Within MACE-MPA-0 (machine-learned potential), a neutral O vacancy (site 1 of 4) in Zr3HfO8 (P-4m2) (48-atom cell, from the pure elements) is found to have a formation energy of 4.7 eV.
Within PBE+D3(BJ), neutral V(B) in c-BP (54-atom supercell, P-rich conditions) (remark: doubtful: it includes the strain energy of another functional's geometry) is found to have a formation energy of 2.9 eV.
Neutral Zr(i) in Pb2ZrTiO6 (P4mm, #99) (30-atom supercell, referenced to the pure elements) was studied in PBE (remark: doubtful), where its formation energy equals 2.3 eV.
Neutral V(Si) in Mg2SiO4 (Pbam, #55) (28-atom supercell, referenced to the pure elements) was studied in PBEsol, where its formation energy equals 13.7 eV.
Neutral V(Ni) in NiB (Cmcm, #63) (24-atom supercell, B-rich conditions) was studied in LDA (remark: doubtful: it includes the strain energy of another functional's geometry), where its formation energy equals 1.5 eV.
Within optB88-vdW, neutral V(Al) (next to 10 Al and 2 Ni) in Ni2Al5 (C2/m, #12) (28-atom supercell, Ni-rich conditions) (remark: doubtful: it includes the strain energy of another functional's geometry) is found to have a formation energy of 0.1 eV.
Neutral V(S) (site 2 of 2) in ordered PbS0.8Se0.2 (C2/m, #12) (30-atom supercell, referenced to the pure elements) was studied in optB86b-vdW (remark: doubtful: it includes the strain energy of another functional's geometry), where its formation energy equals 2.3 eV.
Neutral V(Nb) in NbP (I41md, #109) (36-atom supercell, P-rich conditions) was studied in AM05 (remark: doubtful: it includes the strain energy of another functional's geometry), where its formation energy equals 2.8 eV.
A neutral N vacancy (next to 1 In, 3 Sc and 2 Y) in YSc2InN4 (I-4m2) (32-atom cell, from the pure elements) was studied in PBEsol, where its formation energy equals 3.0 eV.
Within LDA, neutral Li(i) in GeSi2 (P3m1, #156) (24-atom supercell, Ge-rich conditions) (remark: doubtful: it includes the strain energy of another functional's geometry) is found to have a formation energy of 0.2 eV.
Neutral V(Te) in MoSeTe (P-6m2, #187) (24-atom supercell, referenced to the pure elements) was studied in r2SCAN (remark: doubtful: it includes the strain energy of another functional's geometry), where its formation energy equals 2.1 eV.
Within PBE+D3(BJ), neutral O(i) in Al2NP (P3m1, #156) (biaxial ε∥ = -2%, (0001) plane in the ordered lattice's basis, cell size 36 atoms, μi at pure-element values) (remark: doubtful: it includes the strain energy of another functional's geometry) is found to have a formation energy of -1.8 eV.
Within rSCAN, neutral Li(i) in Ga2AlAs3 (P3m1, #156) (36-atom supercell, referenced to the pure elements) (remark: doubtful: it includes the strain energy of another functional's geometry) is found to have a formation energy of 0.2 eV.
Within PBE, neutral V(Si) (site 5 of 8) in ordered Ge0.2Si0.8 (R3m, #160) (30-atom supercell, Si-rich conditions) (remark: doubtful: it includes the strain energy of another functional's geometry) is found to have a formation energy of 3.4 eV.
Neutral V(Ge) (site 2 of 3) in ordered Si0.25Ge0.75 (P-6m2, #187) (32-atom supercell, Si-rich conditions) was studied in PBEsol (remark: doubtful), where its formation energy equals 2.2 eV.
Within PBEsol, neutral V(Mo) (site 1 of 2) in Mo3CrN4 (P-6m2, #187) (32-atom supercell, referenced to the pure elements) is found to have a formation energy of 1.6 eV.
Neutral O(i) in KSb2 (Fd-3m, #227) (24-atom supercell, K-rich conditions) was studied in LDA (remark: doubtful: it includes the strain energy of another functional's geometry), where its formation energy equals -1.7 eV.
Neutral V(Al) (site 1 of 2) in ordered Ga0.2Al0.8As (Imm2, #44) (30-atom supercell, referenced to the pure elements) was studied in MACE-MPA-0 (machine-learned potential), where its formation energy equals 3.2 eV.
Neutral As(Ga) (site 2 of 2) in ordered Ga0.5Al0.5As (R3m, #160) (32-atom supercell, referenced to the pure elements) was studied in LDA (remark: doubtful: it includes the strain energy of another functional's geometry), where its formation energy equals 2.0 eV.
A neutral K vacancy in KCl (Immm) (under -1% of biaxial strain in the (110) plane, 32-atom cell, Cl-rich) was studied in PBE+D3(BJ) (remark: doubtful: it includes the strain energy of another functional's geometry), where its formation energy equals 1.3 eV.
Neutral V(Ga) (site 1 of 6) in Ga3As2Sb (Cm, #8) (36-atom supercell, referenced to the pure elements) was studied in r2SCAN (remark: doubtful), where its formation energy equals 3.2 eV.
Neutral Hf(Pt) in HfPtSe4 (P-3m1, #164) (24-atom supercell, referenced to the pure elements) was studied in optB88-vdW (remark: doubtful: it includes the strain energy of another functional's geometry), where its formation energy equals -2.5 eV.
Neutral Ge(Se) in AuGaGeSe4 (I-4, #82) (35-atom supercell, referenced to the pure elements) was studied in PBE+D3 (remark: doubtful: it includes the strain energy of another functional's geometry), where its formation energy equals 1.4 eV.
Within PBEsol, a neutral Zr-on-Ba antisite (site 1 of 2) in Ba3ZrSn2O9 (P4/mmm) (30-atom cell, from the pure elements) is found to have a formation energy of 1.9 eV.
Within PET-OMat-S (machine-learned potential), neutral V(Se) in NiTeSe (P3m1, #156) (27-atom supercell, referenced to the pure elements) is found to have a formation energy of 1.0 eV.
Within PBE, neutral Si(Ti) (site 2 of 2) in ordered TiSi0.5Ge0.5 (Pmmm, #47) (32-atom supercell, referenced to the pure elements) is found to have a formation energy of 1.6 eV.
Neutral V(O) (site 2 of 4) in RhIr3O8 (P2/m, #10) (24-atom supercell, referenced to the pure elements) was studied in MACE-MPA-0 (machine-learned potential), where its formation energy equals 3.6 eV.
A neutral Ta-on-W antisite in TaWTe4 (P-6m2) (24-atom cell, from the pure elements) was studied in MACE-MPA-0 (machine-learned potential) (remark: doubtful: it includes the strain energy of another functional's geometry), where its formation energy equals -0.7 eV.
Within SevenNet-0 (machine-learned potential), neutral V(In) (next to 3 As and 1 Sb) in In4PAs2Sb (P3m1, #156) (32-atom supercell, referenced to the pure elements) is found to have a formation energy of 1.5 eV.
Within PBE, neutral B(i) in C15b Laves phase CaMgNi4 (24-atom supercell, referenced to the pure elements) (remark: doubtful: it includes the strain energy of another functional's geometry) is found to have a formation energy of 1.3 eV.
Within PET-OMat-S+D3(BJ) (machine-learned potential), neutral V(Se) in Cd3SSeTe (P3m1, #156) (24-atom supercell, referenced to the pure elements) is found to have a formation energy of 2.6 eV.
Within LDA, a neutral In-on-As antisite (next to 1 Ga and 3 In) in CuPt-ordered InGaAs2 (R3m) (28-atom cell, from the pure elements) (remark: doubtful: it includes the strain energy of another functional's geometry) is found to have a formation energy of 2.2 eV.